DFT results

Q: What does r2SCAN meta-GGA give for Ta3Cr3BeP2 [P-62m]?
A: The modulus of rigidity is 123.2 GPa and the modulus of elasticity is 313 GPa.

Q: What does r2SCAN meta-GGA give for hexagonal ordered K0.5Na0.5Sn2As2 [P-6m2, hexagonal]?
A: The modulus of rigidity is 13 GPa and the modulus of elasticity is 35 GPa.

Q: What does r2SCAN+rVV10 give for orthorhombic Cs2HgGe4 [Pmmn, orthorhombic]?
A: The modulus of rigidity is 8 GPa and the modulus of elasticity is 21 GPa.

Task: estimate the r2SCAN meta-GGA result for trigonal TiVGaN [P-3m1, trigonal].
Answer: modulus of rigidity 121 GPa and modulus of elasticity 298 GPa

Q: What does r2SCAN meta-GGA give for hexagonal CaCeRhAs2 [P6_3mc, hexagonal]?
A: The modulus of rigidity is 30 GPa and the modulus of elasticity is 80 GPa.

Task: estimate the r2SCAN+rVV10 result for monoclinic K2PbS3 [Cc, monoclinic] (spin-unpolarized).
Answer: modulus of rigidity 7 GPa and modulus of elasticity 19 GPa

Task: estimate the r2SCAN meta-GGA result for hexagonal GdVB4 [P6/mmm, hexagonal].
Answer: modulus of rigidity 211.3 GPa and modulus of elasticity 477 GPa

Q: What does r2SCAN meta-GGA give for TbAuIn [P63/mmc] (no spin)?
A: The modulus of rigidity is 37.7 GPa and the modulus of elasticity is 98.6 GPa.